DFT results

| Crystal | Case | Method | Remark | Result |
|---|---|---|---|---|
| H in an interstitial site at the interface between TiSi(111) and the Si(001) substrate | at a coverage of 1.12 × 10¹⁴ atoms cm⁻² | HSE06 | an idealized interface; the same calculation in r2SCAN failed its lab check | interfacial segregation energy (Si bulk reference) -2.11 eV; impurity segregation energy (interface minus bulk TiSi) -0.53 eV; E(impurity in TiSi) − E(impurity in Si) -1.58 eV; change in n-type Schottky barrier height (doped − undoped) -0.07 eV |
| tetragonal WO3(001) on cubic SiGe(110) | - | r²SCAN+rVV10 | - | separation work 1.05 J/m²; shortest interatomic distance across the interface 1.63 Å; interface dipole 1.06 eV |
| Rh on InAlAs2(110) | - | r²SCAN with HSE06 band edges | this method failed a lab check: a barrier's change between two contacts on one III–V crystal; this method failed a lab check: a barrier's change between two nitrides or other such compounds on Si or Ge | Φ_Bn 0.65 eV; Φ_Bp 0.71 eV |
| rhombohedrally stacked bilayer MoS2 | - | r²SCAN+rVV10 | - | interlayer normal stiffness 68.2 GPa/nm; tangential interface stiffness (K_t) 24.2 GPa/nm; van der Waals gap (nucleus to nucleus) 3.106 Å |
| Heusler Co2MnGe(110) on orthorhombic SiSe2(010) | - | r²SCAN+rVV10 | - | shortest interatomic distance across the interface 2.27 Å; interface dipole 0.33 eV |
| CoAl(110) on a N-ended Ta2N(−12−11) (ε-Fe2N type) substrate | - | r²SCAN+rVV10 | - | ideal work of separation (W_sep) 3.63 J/m²; W_ad (capped at 2γ_metal) 3.63 J/m²; Young's contact angle 69 °; equilibrium interface separation d_eq 1.41 Å |
| largely disordered BeTi–ZrO2 interface, interfacial oxygen 7 nm⁻² | - | r²SCAN | a learned potential made the glass; this method failed its lab check | eWF 3.501 eV |
| Ni2Si deposited on ZnTe(110) | - | r²SCAN with HSE06 band edges | this method failed a lab check: a barrier's change between two contacts on one III–V crystal; this method failed a lab check: a barrier's change between two nitrides or other such compounds on Si or Ge | Φ_Bn 1.05 eV; Φ_Bp 0.91 eV |
| I4/mmm TiGa3(112) on F-43m SiC(110) | - | r²SCAN+rVV10 with HSE06 band edges | this method failed a lab check: a barrier's change between two metals on one substrate | Φ_Bn 0.65 eV; Φ_Bp 1.57 eV |
| Ru(0001)/single-layer ZrNCl | - | r²SCAN+rVV10 with HSE06 band edges | this method failed a lab check: a barrier's change between two contacts, against spectra | Φ_Bn 0.034 eV; Φ_Bp 2.847 eV |
| orthorhombic FeP2(001) on foordite SnNb2O6(100) | - | r²SCAN+rVV10 | - | separation work 1.00 J/m²; shortest interatomic distance across the interface 1.70 Å; interface dipole 1.13 eV |
| orthorhombic BaMgF4(010)/tetragonal Ba2ZnN2(110) | - | r²SCAN+rVV10 with HSE06 band edges | - | ΔE_v (BaMgF4 relative to Ba2ZnN2) -6.49 eV; ΔE_c (BaMgF4 relative to Ba2ZnN2) 1.79 eV |